{"formula": "Ag5SnSe6 (010)", "sg": "C2/m", "case": "11.6-Å-thick slab", "xc": "r2SCAN", "electron work function [eV]": 5.0}
{"formula": "RhPt3Sb8 (0001)", "sg": "R-3", "case": "11.1-Å-thick slab", "xc": "PBEsol", "electron work function [eV]": 4.5}
{"formula": "Y3RhPd2In2Sn (010)", "sg": "Amm2", "case": "6.6-Å-thick slab", "xc": "HSE06", "electron work function [eV]": 3.2}
{"formula": "HfTiSi (010)", "sg": "Pnma", "case": "7.3-Å-thick slab", "xc": "optB88-vdW", "electron work function [eV]": 4.0}
{"formula": "Ba2MgAu", "case": "slab model of the (110) surface, slab thickness of about 8 Å, indexed in the ordered cell, Au atoms nearest the surface replaced with Ni", "xc": "r2SCAN", "electron work function [eV]": 2.3}
{"formula": "VW3CN3 (11-20)", "sg": "P3m1", "case": "4.3-Å-thick slab", "xc": "HSE06", "electron work function [eV]": 4.3}
{"formula": "SrLaCo (100)", "sg": "Cmcm", "case": "5.9-Å-thick slab", "xc": "PBEsol", "remark": "doubtful: a label or description may not fit the structure that was computed", "electron work function [eV]": 2.7}
{"formula": "ScTi2Sb (110)", "sg": "Cmcm", "case": "7.8-Å-thick slab", "xc": "SCAN+rVV10", "electron work function [eV]": 3.7}
{"formula": "La2ScGe2", "case": "slab model of the (100) surface, slab thickness of about 8 Å, indexed in the ordered cell, La atoms nearest the surface replaced with Lu", "xc": "PBEsol", "electron work function [eV]": 3.4}
{"formula": "Cu5Sb", "case": "slab model of the (010) surface, thickness ≈ 8 Å", "xc": "LDA", "electron work function [eV]": 4.7}
{"formula": "ordered Hf0.5Ti0.5Ge2 (110)", "sg": "C2/m", "case": "5.9-Å-thick slab", "xc": "optB88-vdW", "electron work function [eV]": 4.1}
{"formula": "Ti2In5 (100)", "sg": "P4/mbm", "case": "9.9-Å-thick slab", "xc": "PBEsol", "electron work function [eV]": 3.9}
{"formula": "Ta3Mo (010)", "sg": "P21/m", "case": "9.2-Å-thick slab", "xc": "LDA", "electron work function [eV]": 4.9}
{"formula": "BaRhCu2", "case": "slab model of the (11-20) surface, ca. 8 Å thick, in the ordered crystal's own setting", "xc": "HSE06", "electron work function [eV]": 3.2}
{"formula": "Sc4FeGa", "sg": "C2/c", "case": "(010) surface, 11.5 Å film", "xc": "LDA", "electron work function [eV]": 3.5}
{"formula": "AgSn5Sb4", "sg": "I4/mmm", "case": "(100) surface, 6.0 Å film", "xc": "HISS", "electron work function [eV]": 4.4}